| Crystal | Space group | System | Method | Remark | Result |
|---|---|---|---|---|---|
| a single W adatom at a close-packed step of Ir(100) | - | - | DFT-PBEsol | the same calculation in r2SCAN+rVV10 missed its lab check on metal adatoms; the adatom is metastable, as it's lower once it enters or rearranges the surface | E_ad at the lower side of the step edge (isolated-atom reference, negative = stable) -9.178 eV |
| hydroxyl-covered (0001) face of alpha-Al₂O₃ with 15.3 bridged OH groups/nm² | - | band of the bend of OH bonded to two Al (2 modes per cell) at the reacting site before the step O-H* + O-Hf(OH)3* → (O)2Hf(OH)2* + H2O (earlier: HfCl4 binds at O-H and loses Cl as HCl, then H2O replaces the grafted group's Cl with OH, releasing HCl (three times)), 1.4 nm² cell | r²SCAN+rVV10 | such values missed their lab check in r2SCAN+rVV10 | intensity-weighted mean harmonic frequency 986 cm-1; harmonic wavenumber ν̃ of the deuterated analogue (D instead of H) 743 cm-1 |
| polar o-ZrO₂ co-doped with cation-site Al (6.25%) and anion-site H (3.12%) | - | stress-free, one quasi-random Zr30Al2O62H2 cell, uniform polarization reversal with oxygen crossing the cation planes, through Pbcm | DFT (LDA) | the same calculation in r2SCAN+rVV10 missed its lab check; real films switch at far lower fields | E_c,int from the path's maximum slope, forward direction 13.9 MV/cm; backward intrinsic coercive field (maximum-slope estimate from the switching path) 12.9 MV/cm |
| cubic trinickel silicide (Ni₃Si) | Pm3̄m | palladium at an interstitial site (Pdᵢ) | optB86b-vdW on r²SCAN geometries | not checked against measurements; it pushes an atom of Ni off its site | E_sol(Pd) vs. bulk Pd 3.48 eV |
| the gas-phase protolysis Ti(OH)Br3 + H2O → Ti(OH)2Br2 + HBr | - | - | ωB97M-V//ωB97X-D3(BJ) | this method missed its lab check on activation energies | enthalpy of the singlet transition state relative to the separated reactants at 298 K 32.4 kJ/mol |
| cubic boron nitride (BN) | F4̄3m | vanadium at an interstitial site, in the lowest form on its migration path | DFT-HSE06 | a rival form or path lies close; not checked against measurements | lowest principal value of the defect elastic dipole, q = +2, Fermi energy at the valence-band maximum (expansion positive) 32.3 eV; intermediate principal component of the defect elastic dipole in charge state +2, Fermi energy at the valence-band maximum, positive for a defect that expands the host 54.5 eV; elastic dipole tensor, max. principal value (q = +2, E_F at VBM, > 0 for expansion) 54.5 eV |
| amorphous phase of In-Ga-Zn-O with 3:1:1 cation stoichiometry | - | Zn atom (neighbours O at 1.93, 1.96 and 2.03 Å; H at 1.75 Å; nearest metal Ga at 2.89 Å; 1.75 Å from the defect) at an O vacancy with one H 2.2 Å away (charge 0; as H on metal; the missing O was bonded to 2 In and 1 Ga; the metals nearest to the vacant site are In at 1.7 Å, Ga at 1.9 Å, In at 2.9 Å, Zn at 3.2 Å and In at 3.4 Å) | HSE06 on r²SCAN geometries | not checked against measurements; a learned potential made the glass; it may ionize in a larger cell; the isotropic part lacks core polarization; this form is never the stable one in HSE06 | ⁶⁷Zn Fermi contact coupling constant 53.5 MHz; smallest-magnitude principal component of the zinc-67 hyperfine interaction 49.0 MHz; ⁶⁷Zn hyperfine coupling A_yy (intermediate-magnitude principal value) 49.4 MHz; ⁶⁷Zn hyperfine coupling A_zz (largest-magnitude principal value) 62.0 MHz |
| clean Cu(111) surface | - | surface Cu atom (bonded to 9 Cu, and to N of the adsorbate; 0.1 Å above the adsorbate-free surface's top heavy atom; one of 3 alike) beside the adsorbed product of the step NMe2* → NMe* + CH3* (earlier: NMe2 is adsorbed alone), coverage 1.14 per nm² | r²SCAN on r²SCAN+rVV10 geometries | the product may have lower forms | Bader atomic charge q(Cu) in the electronic ground state 0.20 e; Bader charge of Cu with the core hole (hole charge included) 0.68 e |
| amorphous ternary oxide containing indium and zinc in a mole ratio of 5 to 1 | - | O atom (bonded to 4 In; 3.99 Å from the defect) at an O vacancy with one H 4.1 Å away (charge +1; as H on metal; the missing O was bonded to 4 In; the metals nearest to the vacant site are In at 2.2 Å, In at 2.3 Å, In at 2.5 Å, In at 2.7 Å and Zn at 2.9 Å) | HSE06 on r²SCAN geometries | such values missed their lab check; a learned potential made the glass | ¹⁷O QCC (C_Q) 1.58 MHz |
| dissociation step [Ba(OH)(H₂O)₇]⁺ = [Ba(OH)₂(H₂O)₆] + H⁺ (aqueous) | - | - | ωB97M-V/SMD//B3LYP-D4 with no outer waters and a literature proton hydration energy | this method missed its lab check; the method's mean absolute error on like measurements is 4.1 log units | dissociation constant (pKa, 25 °C) 16.3; standard Gibbs energy of reaction (Δ_rG°) at 25 °C 92.8 kJ/mol |
| Hf(NH2)Cp adsorbed on Hf/N-terminated HfN(100) | - | - | RPBE//rev-vdW-DF2 | the same calculation in rev-vdW-DF2 missed its lab check | formation energy relative to Hf(s), CH₄(g), NH₃(g) and H₂(g) 4.79 eV |
| BH₃* → BH₂* + H* on Rh(100) | - | - | r²SCAN+rVV10//rev-vdW-DF2 | not checked against measurements | reaction energy at infinite separation of the adsorbed species -0.56 eV |